DFT results

We ran PBEsol on CsNaCdSe2 (I-4m2) and found that its computed band gap is 1.25 eV.
We ran PET-OMat-S (machine-learned potential) on tetragonal CaRhGeSi₂ (No. 107) (remark: without LO-TO splitting) and found that its highest zone-center phonon is 346 cm⁻¹.
When monoclinic AgBO₂ (No. 12) is calculated with HSE06, the electron effective mass is 0.69 electron masses.
When rhombohedral Mg₂YSbO₆ (No. 148) (in the unit cell of Mg₂BiSbO₆) is calculated with EV93, the mean electronic relative permittivity is 3.405, the long-wavelength refractive index (mean over directions) is 1.845 and the birefringence (extraordinary less ordinary index) is 0.029.
We ran r2SCAN on RbLi2SbBr6 (R-3) and found that its volume is 34.6 Å³ per atom.
When TiSi (P4/mmm) (on the lattice of TiAl) is calculated with HSE06 (remark: doubtful), the mean Fermi velocity is 4.792 10⁵ m/s.
When YScCu (I4mm) (on the lattice of YScAg) is calculated with LAK, the computed band gap is 0.00 eV.
When tetragonal ordered Rb₀.₅Li₀.₅GaS₂ (No. 82) is calculated with r2SCAN, the volume is 23.8 Å³ per atom.